| formula | symmetry | case | functional | remark | result | measured |
|---|---|---|---|---|---|---|
| Na2TlGaSe6 | Cm | - | PBEsol | doubtful | static permittivity 52.0 | - |
| BaSrF4 | P4/nmm | (2+2) SL | PBEsol | - | birefringence (extraordinary less ordinary index) 0.002 | - |
| Cu2SiTeS2 | Cc | - | PBEsol | - | volume 19.5 Å³/atom | - |
| Hf2ZrSe5S | Cm | - | mBEEF | doubtful | mean electron mass 0.56 m_e | - |
| GeSi3 | P2/m | (010) in-plane biaxial strain of -1% | Tersoff (force field) | - | volume 20.4 Å³/atom | - |
| Pb2Sn2S3Te | Cm | - | r2SCAN+rVV10 | - | volume 27.2 Å³/atom | - |
| gallium(III) oxide (Ga2O3) | R-3 | - | r2SCAN+D3(BJ)-ATM | - | lowest optical phonon at the zone centre (negative if imaginary) 135.6 cm⁻¹; mean electronic relative permittivity 3.849; long-wavelength refractive index (mean over directions) 1.962; birefringence (extraordinary less ordinary index) -0.089 | Ga2O3 (β, C2/m): electronic permittivity = 3.6, refractive index = 1.95 (at 800 nm, approximate, anisotropy very small) |
| Ti2PdCu | P4/mmm | using the Sc2PdCu cell parameters | HSE06 | - | net moment 0.80 μB/atom | - |